Calculated properties

LDA on r2SCAN+rVV10 geometries run on a free-standing (111) film of 5 cation layers cut from polar orthorhombic (Pca21) HfO2, polar axis c, with 6 H2O taken up on each face per 45 Å² cell (remark: not checked against measurements; some molecules are loosely bound and turn easily; sensitive to the arrangement of H) finished: vacuum level of the positively polarized surface relative to the negatively polarized surface = -2.81 eV